Computed values

Within PBEsol on HSE06 geometries, the mean line of the regular As atoms inside the GaAs in a stack of Al$_2$O$_3$ on the Ga-terminated GaAs(001) surface (remark: one small model of the interface) is found to have a standard deviation of the initial-state As 3d core-level shift across atoms of 0.04 eV.